{"formula": "Zr2RuSi3", "sg": "P6_3/mmc, hexagonal", "xc": "SevenNet-0 (machine-learned potential)", "Voigt–Reuss–Hill shear modulus [GPa]": 47.16, "VRH-averaged elastic modulus E [GPa]": 129.5, "C11 [GPa]": 237.2, "C12 [GPa]": 147.9, "C13 [GPa]": 122.0, "C33 [GPa]": 276.6}
{"formula": "Ag2CdSnSe3Te", "sg": "Ama2, orthorhombic", "xc": "PET-OMat-S (machine-learned potential)", "Voigt–Reuss–Hill shear modulus [GPa]": 11.13, "VRH-averaged elastic modulus E [GPa]": 30.53, "ω_max(Γ) of the simulation cell [cm-1]": 196.1, "E − E(Cm ordering) [meV per atom]": 39.63, "Poisson's ratio νH in the Hill approximation": 0.372, "longitudinal wave velocity of the polycrystalline aggregate [km s⁻¹]": 3.142}